Simulation summary

| formula | space group | system | functional | remark | result |
|---|---|---|---|---|---|
| reaction Rh(CH2CHCHCH2)(Cp)* → Rh(Cp)* + CH2CHCHCH2* on Rh(100) | - | - | harmonic transition-state theory on rev-vdW-DF2 | this method missed its lab check on barriers; it probably has a faster way to split | log10 of the reverse rate constant in s⁻¹ at 300 °C, per site at unit coverages 3.2; log10 of the reactive sticking coefficient at 300 °C 0.0 |
| Ge | P63/mmc | hexagonal-diamond structure, in tension along [10-10], other stresses relaxed | r2SCAN meta-GGA | - | lowest phonon frequency at 17.5% tensile strain (small-supercell wavevectors, translational modes excluded, negative if imaginary) 1.48 THz |
| hydroxylated wurtzite ZnO(0001), with 5.6 bridging OH per nm² | - | surface Zn atom (bonded to 4 O; 1.1 Å below the adsorbate-free surface's top heavy atom; one of 3 alike) beside reacted AlCl3 (split into AlCl2 (on O and Zn) and Cl (on Zn)), coverage 0.92 per nm² | HSE06 ΔSCF on r²SCAN+rVV10 geometries | its lab check passed, but had no case like this; the slab has an unscreened polarization field; the slab's own field lowers the top's lines by roughly 0.2 eV against the substrate's; its calibration, in a metal, may not carry over; other products may be lower | E_B(Zn 2p3/2) (adsorbate-free surface E_vac = 0, calibrated to one experimental line) 1024.56 eV |
| bixbyite yttria | - | (Ge_Y–O_i) defect complex, charge +2, spin 1/2, on the Y site with 6 O at a mean 2.28 Å, about C1 symmetry, nucleus: Y with 6 O at 2.20 to 2.46 Å, 2.35 Å from the atom with the most spin | HSE06 hybrid DFT | - | net unpaired spin inside the atomic Voronoi polyhedron -0.005 electrons; s contribution to the site's PAW-sphere spin magnetisation -0.001 electrons; site-projected net spin of p character (PAW sphere) -0.004 electrons; integrated d spin density inside the atomic PAW sphere -0.005 electrons; f-orbital spin population in the atom's PAW sphere 0.001 electrons |
| titanium disilicide | Fddd, orthorhombic | substrate-free layer, 1.24 nm thick, parallel to the (111) plane, axes labelled so that a is shortest and c longest, 20-layer slab, both surfaces Si-terminated, cut plane 0.28 Å above the next Si layer, 4.4 N atoms/nm² in an ordered overlayer on the upper surface | r2SCAN meta-GGA | this method missed its lab check on elements' work functions | work function Φ averaged over both faces 4.90 eV |
| cubic gallium phosphide | - | Cr_Ga, charge -2, spin 5/2, about Td symmetry, nucleus: Ga with 4 P at 2.35 to 2.36 Å, 7.72 Å from the atom with the most spin, mean of 12 alike | PBEsol on HSE06 geometries | - | net unpaired spin inside the atomic Voronoi polyhedron 0.005 electrons |
| amorphous indium-gallium oxide (2:1 In:Ga) | - | O atom (bonded to 1 In and 2 Ga; 2.73 Å from the defect) at an O vacancy holding one H (charge +1; as H on metal; the missing O was bonded to 1 In and 2 Ga; nearest metals Ga at 1.9 Å, Ga at 2.5 Å, In at 2.6 Å, In at 2.9 Å and Ga at 3.6 Å) | r2SCAN meta-GGA | not checked against measurements; a learned potential made the glass; without the cell's charged background, about 0.2 eV higher per unit of positive charge; with the core hole its sign may differ | O 1s BE shift (initial state only) vs. mean O BE of the defect-free film 0.69 eV; change in the atom's initial-state O 1s binding energy on introducing the defect 0.14 eV |
| gas-phase dissociative electron attachment e⁻ + Y(OH)(OiPr)2 → Y(OH)(OiPr)⁻ + OiPr | - | - | ωB97M-V//ωB97X-D3(BJ) | not checked against measurements | 0 K thermochemical threshold energy 4.08 eV |
| reaction Ta(CH3)3Cl* → Ta(CH3)2Cl* + CH3* on Al-terminated Al3Ta(110) whose surface already holds 2.9 C2H5 per nm² | - | supercell area of 1.4 nm² | rev-vdW-DF2 | this method missed its lab check on clean surfaces' barriers; the saddle has no imaginary mode on a rigid slab | intrinsic activation energy of the surface step, from the adsorbed reactant 0.98 eV; reverse E_a relative to isolated adsorbed products 0.96 eV |
| reaction Al(MeCp)Cl* → Al(MeCp)* + Cl* on Al-terminated D023-ZrAl3(110) | - | - | rev-vdW-DF2 | this method missed its lab check | intrinsic activation energy of the surface step, from the adsorbed reactant 0.16 eV |
| hydroxylated monoclinic HfO2(001) with 7.6 bridging OH/nm² | - | reaction O-H* + AlCl3 → O-AlCl2* + HCl (first ligand exchange), 1.06 nm² supercell | rev-vdW-DF2//r²SCAN+rVV10 | not checked against measurements | ΔE_ads before reaction (negative if bound) -2.52 eV; energy of reaction between isolated reactants and isolated products -1.73 eV; reaction energy for the lowest-energy site found, between separated reactants and separated products -2.18 eV; product-complex energy relative to the separated reactants (products adsorbed, not yet desorbed) -2.18 eV; energy required to desorb the gaseous product 0.46 eV |
| Sn-O bond breaking by H3PO4(aq) in SnO2 modeled as a Sn(OH)2F-OSn(OH)3 cluster | - | extra explicit waters: 3, etchant: 1 M, path: new group binds to the metal first | ωB97M-V/SMD//B3LYP-D4 | this method missed its lab check; no saddle was found, so a constrained structure stands in for it; includes the metal's uptake of water; the metal may hold too few waters; forms with a further bridge, which can be much lower, were left out | Gibbs free energy of TS2 (Sn–O bond cleavage with H transfer) relative to the separated reactants at 25 °C -75.2 kJ mol⁻¹ |
| α-cristobalite SiO2(101) with 4.9 single silanols per nm² | - | band of the antisymmetric Hf-Cl stretch of Cl bonded to Hf (one mode per cell) at the reacting site after the step Ge-O-H* + HfCl4 → Ge-O-HfCl3* + HCl (earlier: GeCl4 binds at O-H and loses Cl as HCl, then H2O replaces the grafted group's Cl with OH, releasing HCl (three times)), 1.6 nm² cell | DFT (PBEsol) | not checked against measurements; the product may have lower forms; less sure, as it couples to atoms that were held; rough, from few k-points | infrared band strength per cell, summed over the two in-plane axes 80 km/mol |
| amorphous HfO2/amorphous InGaZn4O7 heterostructure | - | Ga atom (bonded to 3 O at 1.76 to 1.80 Å; 1.8 Å from the defect's centre; 2.7 Å into the amorphous InGaZn4O7 from the interface) at an O vacancy (charge +2; 2.0 Å into the amorphous InGaZn4O7 from the interface) in a stack | r²SCAN ΔSCF on HSE06 geometries | atoms' shifts narrowly missed their lab check; one small model of the interface; includes a wider rearrangement of the stack; atoms move off their sites | Ga 2p binding energy shift relative to the average inside the defect-free amorphous InGaZn4O7 0.61 eV |
| rock-salt TaC | Fm-3m | interstitial He, in the lowest form on its migration path | r2SCAN meta-GGA | not checked against measurements | relaxation volume 5.7 Å3 |
| (0001) face of hexagonal-phase La2O3 after hydroxylation, with OH at an areal density of 10.0 nm⁻² | - | O atom (in HO2; bonded to H and O, and to La of the surface; donating an H bond to O) of the adsorbed product of the step OH* + H2O2 → OOH* + H2O, adsorbate coverage of 0.83 per nm² | PBEsol ΔSCF on r²SCAN+rVV10 geometries | its lab check passed, but had no case like this; one of several forms of this termination; the surface is metastable, as it has a lower form; the substrate's O line converged slowly; the product may have lower forms; a little less sure, as it converged slowly | O 1s chemical shift referenced to the substrate's own O 1s line 4.19 eV |
| carbon-doped oxide (SiCOH) with one CH3 for every three Si (amorphous Si30C10O55H30 model) | - | reaction Si-CH3 + CH3OH → Si-OCH3 + CH4 of one molecule with one Si-CH3 bond, scission of a representative 1.84 Å bond, with 3 O and 1 C around the attacked silicon and 3 H and 1 Si around the leaving carbon, whose other bonds lie 109°, 111° and 112° from it | rev-vdW-DF2 on r²SCAN+rVV10 geometries | the same calculation in r2SCAN+rVV10 missed its lab check on reaction energies; the glass is a bond-switching model | final-state energy relative to the free reactant molecule and pristine glass (by-product in the gas phase, negative if exoergic) -1.17 eV |
| amorphous gallium-zinc oxide (1:5 Ga:Zn) | - | Zn atom (bonded to 4 O; to 5 O without the defect; 2.29 Å from the defect) at an O vacancy holding one H (charge +1; as H on metal; the missing O was bonded to 5 Zn; nearest metals Zn at 1.9 Å, Zn at 2.3 Å, Zn at 2.3 Å, Zn at 2.4 Å and Zn at 2.7 Å) | HSE06 on r²SCAN geometries | such values missed their lab check; a learned potential made the glass | ⁶⁷Zn NMR quadrupolar coupling parameter C_Q -22.5 MHz |
| aqueous-phase scission of the tin–oxygen bond in Sn(OH)3-OSn(OH)3 (a molecular model for SnO2) by the F⁻ ion | - | extra explicit waters: 4, etchant: 1 M, path: new group binds to the metal first | ωB97M-V/SMD//B3LYP-D4 | this method missed its lab check; the metal has fewer neighbors than in many solids, so may react far more easily than its film; the metal may hold too few waters; ωB97M-V's barriers on metals are below measured ones; forms with a further bridge, which can be much lower, were left out | free energy of activation ΔG_act (25 °C, max. rise from reactants or any prior minimum) 55.8 kJ mol⁻¹; log₁₀(k_TST/s⁻¹) per bond (25 °C, [etchant] = 1 M) 3.0 |
| monoclinic HfO2(010) between TiN(001) electrodes | - | N atom (bonded to 5 Ti at 2.04 to 2.08 Å; 2.2 Å from the defect's centre; 4.2 Å into the electrode from the electrode's other outer plane) at a Ti vacancy (4.2 Å into the electrode from the electrode's outer plane) in a stack | r²SCAN ΔSCF | atoms' shifts narrowly missed their lab check; one small model of the interface; the stack has a lower, rebuilt form | ΔE_B(N 1s) relative to the same atom in the defect-free system -0.58 eV |
| rhodium silicide | Pnma, orthorhombic | V_Rh–Cl complex | r2SCAN meta-GGA | not checked against measurements | log₁₀(N_vac/N_host) for a trapped Cl fraction of 0.5 at T = 100 °C -51.2; log₁₀(N_vac/N_host) for a trapped Cl fraction of 0.5 at T = 400 °C -28.4; log₁₀(N_vac/N_host) for a trapped Cl fraction of 0.5 at T = 800 °C -17.8 |
| the reaction Co(acac)2* → Co(CH3C(O)CHC(CH2)O)(acac)* + H* on Co/Si-terminated CoSi(100) precovered with 14.1 Si per nm² | - | 1.56 nm² cell, acac: acetylacetonate | r²SCAN+rVV10//rev-vdW-DF2 | the same calculation in rev-vdW-DF2 missed its lab check on clean surfaces' barriers; the surface itself rearranges; the slab's lower magnetic state isn't used; may be bound too weakly, as this method favours another spin | transition-state energy referenced to the vapor-phase reactant -0.89 eV; E_TS(covered) − E_TS(clean), both relative to the gas phase 1.37 eV |
| Sb atom inserted into amorphous Ti37Al27C36 | - | initially placed in the largest voids and relaxed, averaged over sites | PBEsol on r²SCAN geometries | not checked against measurements; a learned potential made the glass; an estimate, as the glass settled further at some sites | heat of solution relative to bulk Sb 0.91 eV |
| rutile SnO2 | P42/mnm | Ca on Sn's site, charge -1, spin 1/2, about Cs symmetry, nucleus: O with 2 Sn at 2.12 to 2.14 Å and 1 Ca at 2.37 Å, with the most spin | r²SCAN on HSE06 geometries | - | ¹⁷O quadrupole coupling constant -10.8 MHz; net unpaired spin inside the atomic Voronoi polyhedron 0.731 electrons |
| clean monoclinic ZrO2(-111) surface | - | surface Zr atom (bonded to 6 O, and to F of the adsorbate; 1.2 Å below the adsorbate-free surface's top heavy atom) beside intact adsorbed CF4, adsorbate coverage of 0.75 per nm² | PBEsol ΔSCF on r²SCAN+rVV10 geometries | its lab check passed, but had no case like this; less sure for a transition metal in a compound | Zr 3d5/2 chemical shift referenced to the substrate's own Zr 3d5/2 line 0.19 eV |
| reaction MoH2Cp2* → MoH2(cyclo[CCHCHCHCH])(Cp)* + H* on Mo(110) precovered with 11.4 H per nm² | - | supercell area of 1.75 nm² | rev-vdW-DF2 | this method missed its lab check on clean surfaces' barriers; an adsorbate's ring lies on the surface, and has nearly left its metal; an adsorbed state may be short-lived; the barrier may be far too high, as the path may not begin at the reactant's lowest pose | intrinsic activation energy of the surface step, from the adsorbed reactant 1.15 eV |
| ZnSnO3 (amorphous) | - | reaction Zn-O + HCl → Zn-Cl + H-O of one molecule with one Zn-O bond, lowest-lying among such bonds considered | r²SCAN on r²SCAN+rVV10 geometries | the same calculation in r2SCAN+rVV10 missed its lab check on reaction energies; a learned potential made the glass; the search is unsure in glasses with a metal; includes a lasting rearrangement of the glass | reaction energy ΔE referenced to the isolated molecule and the bare glass, negative if favorable -0.23 eV |
| m-Hf0.5Zr0.5O2 (-111) slab in vacuum (P21/c, 6 cation layers) | - | Hf and Zr in alternate planes, bare, doped with 1 Ce for Hf per 44 Å² cell, dopants in the second cation layer | PBEsol on r²SCAN+rVV10 geometries | not checked against measurements | dopant solution energy per Ce atom, fluorite CeO2 consumed and monoclinic HfO2 released 0.790 eV per Ce; change in the vacuum level difference across the slab relative to the undoped slab (surface closer to the dopants minus surface farther away) -0.04 eV |
| amorphous In-Ga-Zn oxide (In:Ga:Zn = 2:1:1) | - | O atom (bonded to 2 In, 1 Ga and 1 Zn; 3.85 Å from the defect) at an O vacancy holding one H (charge +1; as H on metal; the missing O was bonded to 3 In and 1 Zn; nearest metals In at 2.0 Å, Zn at 2.0 Å, In at 2.3 Å, In at 2.4 Å and Ga at 3.2 Å) | r2SCAN meta-GGA | such values missed their lab check; a learned potential made the glass | ¹⁷O quadrupolar coupling constant C_Q -2.74 MHz; quadrupolar asymmetry 0.75 |
| α-Al2O3 | R-3c | Ga on Al's site next to a vacancy of O, charge -1, spin 1/2, about C1 symmetry, nucleus: O with 3 Al at 1.82 to 1.91 Å and 1 Ga at 2.18 Å, 2.18 Å from the atom with the most spin | r²SCAN on HSE06 geometries | in a test radical the isotropic part was over 25% off the all-electron value | Fermi contact hyperfine coupling a_iso of ¹⁷O -43.9 MHz; electron–nuclear dipolar coupling constant T for ¹⁷O (A∥ = A_iso + 2T) -3.76 MHz |
| gaseous WF5(NiPr2) | - | name: (diisopropylamido)pentafluorotungsten | binary-encounter-Bethe (BEB) theory on Hartree-Fock orbitals with an ωB97M-V threshold | not checked against measurements | Maxwellian electron-impact ionization rate coefficient at T_e = 2 eV 1.8e-16 m³/s; Maxwellian electron-impact ionization rate coefficient at T_e = 3 eV 1.9e-15 m³/s; Maxwellian electron-impact ionization rate coefficient at T_e = 5 eV 1.7e-14 m³/s; Maxwellian electron-impact ionization rate coefficient at T_e = 10 eV 1.2e-13 m³/s |
| reaction SiBrCH3* → SiCH3* + Br* on Si-terminated ZrSi2(021) (axes c < a < b) | - | - | r²SCAN+rVV10//rev-vdW-DF2 | the same calculation in rev-vdW-DF2 missed its lab check | intrinsic activation energy of the surface step, from the adsorbed reactant 0.28 eV |